Calculated properties

formula; symmetry; system; expt.; functional; remark; calculated band gap [eV]
Ga3SiCN3; P3m1; -; -; HSE06; -; 3.5
tetragonal AlYCaO4; No. 107; -; -; HSE06; -; 5.1
monoclinic V3DyBa2O11; No. 14; -; -; r2SCAN; 4f levels left out; 3.9
monoclinic SnBaO3; No. 15; -; SnBaO3 (perovskite, Pm-3m): band gap = 3.0 eV (approximate); HSE06; -; 3.9
tetragonal ordered ZnSn0.5Ge0.5P2; No. 82; start: r²SCAN; -; GW (G₀W₀@r2SCAN); -; 1.9
HgCrO4; Cmcm; -; -; HSE06; -; 2.7
rhombohedral AgLiF2; No. 166; -; -; HSE06; -; 3.3
Pb4SBr6; Cm; -; -; HSE06; -; 2.9
orthorhombic AlZr4N2; No. 63; -; -; PBEsol; -; 0.0
chalcopyrite ZnGeSb2; No. 122; -; -; HSE06; -; 0.6
trigonal Al2YGe2; No. 164; -; -; r2SCAN; -; 0.0
orthorhombic GaPdSc; No. 62; -; -; r2SCAN; -; 0.0
cubic Ca3NF3; No. 221; -; -; HSE06; -; 3.4
Sr3Ga2O6; R-3; -; -; PBE0; -; 5.2
tetragonal In2CdSiN4; No. 121; start: r²SCAN; -; GW (G₀W₀@r2SCAN); -; 1.6
Eu2In3Al; P3m1; -; -; r2SCAN; -; 0.0